Calculated properties

Mg₂Lu₂O₅ (P6₃/mmc, hexagonal) | MACE-MPA-0 (machine-learned potential) | GH: 52.15 GPa | E_VRH: 137.1 GPa | elastic tensor component C11: 214.3 GPa | elastic tensor component C12: 126.6 GPa | elastic tensor component C13: 61.87 GPa | elastic tensor component C33: 193.2 GPa
Cu2Co2Al7 (C2/m) | EAM (force field) (remark: doubtful: it relaxed to a cell whose proportions differ from the given one's by over 8%) | GH: 20.63 GPa | E_VRH: 57.03 GPa | Poisson's ratio from the Hill-averaged bulk and shear moduli: 0.383 | polycrystalline longitudinal sound velocity: 5.010 km/s | polycrystalline shear wave velocity: 2.186 km/s | elastic Debye temperature θD: 296.9 K